First-principles data

The reaction [C2H3O2]* + Hf(NMe2)4 → NMe2* + [C2H3O2]Hf(NMe2)3* (Hf(NMe2)4 = tetrakis(dimethylamido)hafnium) at a full inhibitor layer of acetic acid (bound by AcOH → C2H3O2* + H*; 3.2 per nm²), less one molecule per cell, on bare (001) face of TiSi2 in the C54 structure (Strukturbericht notation) (A = 1.57 nm² per cell) was studied in r²SCAN+rVV10 (remark: not checked against measurements; an unconfirmed saddle; the slab has a lower form), where its activation energy E_a referenced to the adsorbed state equals 2.02 eV.
The reaction C6H4N3* + H2 → benzotriazole + H* at a full inhibitor layer of benzotriazole (bound by benzotriazole → C6H4N3* + ½ H2; 5.0 per nm²) on pristine TiN(100) (A = 1.78 nm² per cell) was studied in RPBE//r²SCAN+rVV10 (remark: r2SCAN+rVV10 missed its lab check on layers' densities and losses), where its activation energy E_a referenced to the adsorbed state equals 0.42 eV, its apparent barrier (transition state vs. separated reactants) equals 0.65 eV, its ΔE_r for forming the adsorbed products from the non-interacting reactants equals 0.28 eV, its energy of the separated products relative to the separated reactants equals -1.36 eV and its desorption energy of the gaseous by-product equals -1.64 eV.
Within rev-vdW-DF2//r²SCAN+rVV10, the reaction N-H* + Ru(tmm)(CO)3 → N-Ru(CO)3(tmm·H)* (Ru(tmm)(CO)3 = tricarbonyl(trimethylenemethane)ruthenium) on aminated monoclinic HfO2(001) with 3.8 × 10¹⁴ cm⁻² bridging NH2 and 3.8 × 10¹⁴ cm⁻² bridging OH (A = 1.06 nm² per cell) (remark: r2SCAN+rVV10 missed its lab check on barriers; a lower, reacted state exists; the slab has a lower form) is found to have an activation energy E_a referenced to the adsorbed state of 1.59 eV.
The reaction C5H7O2* + H2O → Hacac + OH* at a full inhibitor layer of acetylacetone (enol) (bound by Hacac → C5H7O2* + ½ H2; 2.7 per nm²) on bare Co(0001) (1.47 nm² cell) was studied in rev-vdW-DF2//r²SCAN+rVV10 (remark: r2SCAN+rVV10 missed its lab check on layers' densities and losses; a higher saddle may lie on the way), where its activation energy E_a referenced to the adsorbed state equals 0.76 eV and its apparent barrier (transition state vs. separated reactants) equals 0.46 eV.
Within ωB97M-V//r²SCAN+rVV10, the reaction Ru(acac)(CO)2* + H2 → RuH(CO)2* + Hacac on amorphous Si3N4 with 4.3 NH2 and 4.3 NH per nm², carrying the product of N-H* + Ru(acac)2(CO)2 → N-Ru(acac)(CO)2* + Hacac (A = 2.33 nm² per cell) (remark: not checked against measurements; its edge-sharing tetrahedra may be unusually reactive; one patch of a glass that a learned potential made; the precursor's own reaction is doubtful; the slab has a lower form) is found to have an activation energy E_a referenced to the adsorbed state of 1.26 eV, an apparent barrier (transition state vs. separated reactants) of 0.64 eV, a ΔE_r for forming the adsorbed products from the non-interacting reactants of -0.14 eV, an energy of the separated products relative to the separated reactants of 0.23 eV and a desorption energy of the gaseous by-product of 0.37 eV.
The reaction C4H12NSi* + H2 → C4H13NSi + H* at a full inhibitor layer of bis(dimethylamino)dimethylsilane (bound by SiMe2(NMe2)2 + H* → SiC4H12N* + C2H7N; 2.0 per nm²) on amorphous MoO3 with 4.1 OH per nm² (a model of molybdenum's native oxide) (1.46 nm² cell) was studied in r²SCAN+rVV10 (remark: this method missed its lab check on layers' densities and losses; from a constrained structure, not a true saddle; one patch of a glass that a learned potential made), where its activation energy E_a referenced to the adsorbed state equals 1.69 eV and its apparent barrier (transition state vs. separated reactants) equals 1.55 eV.
The reaction C5H13O2Si* + H2 → C5H14O2Si + H* at a full inhibitor layer of trimethoxy(propyl)silane (bound by Si(nPr)(OMe)3 + H* → SiC5H13O2* + CH4O; 2.0 per nm²) on native oxide of tungsten, modeled as amorphous WO3 with 4.1 OH per nm² (A = 1.46 nm² per cell) was studied in ωB97M-V//r²SCAN+rVV10 (remark: r2SCAN+rVV10 missed its lab check on layers' densities and losses; one patch of a glass that a learned potential made; the saddle covers only part of the step), where its activation energy E_a referenced to the adsorbed state equals 2.67 eV and its apparent barrier (transition state vs. separated reactants) equals 2.59 eV.
Within r²SCAN+rVV10, the reaction O-H* + HfCp(NMe2)3 → O-Hf(C5H5)(NMe2)2* + HNMe2 (HfCp(NMe2)3 = (cyclopentadienyl)tris(dimethylamido)hafnium) on OH-terminated 4H-SiC(0001) (one OH per surface Si atom) (A = 0.98 nm² per cell) (remark: this method missed its lab check on barriers; a higher saddle may lie on the way; on the hexagonally stacked one of this polytype's two terraces) is found to have an activation energy E_a referenced to the adsorbed state of 0.21 eV and an apparent barrier (transition state vs. separated reactants) of -0.56 eV.
The reaction Ru(tmm)(CO)3 → Ru(tmm)(CO)2* + CO (Ru(tmm)(CO)3 = tricarbonyl(trimethylenemethane)ruthenium) on GaN(0001) surface terminated by OH on three quarters of the top Ga and by H2O on the remaining quarter (A = 1.05 nm² per cell) was studied in optB88-vdW//r²SCAN+rVV10 (remark: r2SCAN+rVV10 missed its lab check on barriers; the polar slab has an unscreened field; the slab has a lower form), where its activation energy E_a referenced to the adsorbed state equals 1.61 eV and its apparent barrier (transition state vs. separated reactants) equals 1.00 eV.
Within optB88-vdW//r²SCAN+rVV10, the reaction N-H* + Ru(tmm)(CO)3 → N-Ru(CO)3(tmm·H)* (Ru(tmm)(CO)3 = tricarbonyl(trimethylenemethane)ruthenium) on NH2- and H-passivated Si(100)-(2×1) with one of each on every dimer and the NH2 groups lined up on a single side of the row (A = 1.18 nm² per cell) (remark: r2SCAN+rVV10 missed its lab check on barriers; the saddle may be that of another motion) is found to have an activation energy E_a referenced to the adsorbed state of 1.02 eV and an apparent barrier (transition state vs. separated reactants) of 0.39 eV.
The reaction Ru(tmm)(CO)3 → C7H5O3Ru* + H* (by C-H scission; Ru(tmm)(CO)3 = tricarbonyl(trimethylenemethane)ruthenium) on Cu(110) (clean surface) (A = 1.08 nm² per cell) was studied in optB88-vdW//r²SCAN+rVV10 (remark: r2SCAN+rVV10 missed its lab check on barriers; a higher saddle may lie on the way; the adsorbed molecule has a nearly broken bond), where its activation energy E_a referenced to the adsorbed state equals 1.16 eV.
Within rev-vdW-DF2//r²SCAN+rVV10, the reaction C4H9S* → C4H8 + S* + H* at a full inhibitor layer of butanethiol (bound by BuSH → C4H9S* + ½ H2; 5.0 per nm²) on Mo(110)-(2×1)-O (0.5 ML, threefold hollow sites) (A = 1.82 nm² per cell) (remark: r2SCAN+rVV10 missed its lab check on layers' densities and losses) is found to have an E_a of 1.32 eV, an E_rxn, adsorbed final state of 0.32 eV, a ΔE_rxn to the separated products of 0.98 eV and a desorption energy of the gaseous by-product of 0.66 eV.
Within rev-vdW-DF2//r²SCAN+rVV10, the reaction C2H6Si* → CH3* + CH3Si* at a full inhibitor layer of dichlorodimethylsilane (bound by SiMe2Cl2 → SiC2H6* + 2 Cl*; 2.0 per nm²) on bare W(110) (1.48 nm² cell) (remark: r2SCAN+rVV10 missed its lab check on layers' densities and losses; other bonds change too) is found to have an E_a of 0.37 eV.
Within rev-vdW-DF2//r²SCAN+rVV10, the reaction C8H18O3P* + H2O → OctPO3H2 + OH* at a full inhibitor layer of octylphosphonic acid (bound by OctPO3H2 → PC8H18O3* + ½ H2; 5.7 per nm²) on Ru(0001) (clean surface) (A = 1.57 nm² per cell) (remark: r2SCAN+rVV10 missed its lab check on layers' densities and losses; a higher saddle may lie on the way; includes a rearrangement of the surface; other bonds change too) is found to have an activation energy E_a referenced to the adsorbed state of 3.38 eV.
Within HSE06-D3(BJ)//r²SCAN+rVV10, the reaction OMe* + MoOCl4 → MoOCl4(OMe)* (bound by one of its O in the place of that OMe) on α-cristobalite SiO2(101) with 4.9 OCH3 per nm² (1.63 nm² cell) (remark: r2SCAN+rVV10 missed its lab check on barriers; an unconfirmed saddle) is found to have an activation energy E_a referenced to the adsorbed state of 1.40 eV and an apparent barrier (transition state vs. separated reactants) of 0.64 eV.
The reaction Hf(MeCp)2Me(OMe) → Hf(MeCp)2Me* + OMe* (Hf(MeCp)2Me(OMe) = methoxo(methyl)bis(methylcyclopentadienyl)hafnium) on bare NiAl(110) (0.92 nm² cell) was studied in RPBE//r²SCAN+rVV10 (remark: r2SCAN+rVV10 missed its lab check on barriers; a lower path may exist; crowded by its periodic images), where its activation energy E_a referenced to the adsorbed state equals 1.68 eV and its apparent barrier (transition state vs. separated reactants) equals 2.27 eV.